Computed values

GGA-PBEsol predicts that AgPd₃Zn₄ (R3̄m, no. 166) (under an applied pressure of 6 GPa) has a N(E) within ~0.2 eV of E_F of 0.362 states/eV per atom.